First-principles data

crystal & system & theory & remark & result \\
\hline
OH-terminated GaN(0001) with H$_2$O replacing OH on one in four of the top Ga atoms & surface O atom (bonded to Mo of the adsorbate; accepting an H bond from O; 1.6 Å above the adsorbate-free surface's top heavy atom) beside reacted MoF6 (turned into F6MoO (with O from the slab, on Ga)), at a coverage of 0.95/nm² & r²SCAN+rVV10 & the slab has an unscreened polarization field; the surface is metastable, as it has a lower form; other products may be lower & substrate–adsorbate bond distance d(O–Mo) 1.67 Å; accepted H-bond length (H···acceptor, O donor) 1.83 Å \\
(-111)-oriented monoclinic HfO$_2$ after surface hydroxylation (2.3 × 10¹⁴ terminal and 2.3 × 10¹⁴ bridging OH groups/cm²) & O atom (in MoO2; bonded to Mo, and to Hf of the surface) of the adsorbed product of the step O-H* + O-MoO2Cl* → (O)2MoO2* + HCl (earlier: MoO2Cl2 binds at O-H and loses Cl as HCl), at a coverage of 0.76/nm² & r²SCAN+rVV10 & the product may have lower forms & oxygen–molybdenum bond length 1.83 Å; O–Hf(surf) bond length 2.09 Å; height above the topmost non-hydrogen atom of the adsorbate-free surface 0.5 Å \\